DFT results

Within r2SCAN, orthorhombic NiGe (at a temperature of 600 K) (remark: metallic, and in good metals electrons carry most of the heat; by r2SCAN, their part is 67 W/(m K) at 300 K; the lattice part leaves out scattering by electrons, so may be too high) is found to have a lattice thermal conductivity of 3.5 W m-1 K-1, an isotopically pure κ_ph of 3.5 W m-1 K-1, a lattice thermal conductivity including grain-boundary scattering (100 nm grains) of 2.9 W m-1 K-1, a lattice thermal diffusivity (D_lat) of 1.1 mm²/s, a C_V of 3.06 MJ/(m³ K) and a heat-capacity-weighted anharmonic linewidth (% of frequency) of 3.0.